Simulation summary

[HSEsol] D019 Fe3Sn (P63/mmc), Zn substituting for Fe, 1 in 18: DOS within ~0.4 eV of EF = 0.327 states/eV per atom, spin polarisation in the vicinity of the Fermi level = -32.93 %, M_tot per cell = 49.29 μB, largest atomic spin magnetic moment = 3.084 μB
[GW (G0W0 from r2SCAN)] bromine monochloride (Cmcm, No. 63): calculated widest gap in the density of states around EF = 3.877 eV, calculated energy gap between occupied and unoccupied states = 3.877 eV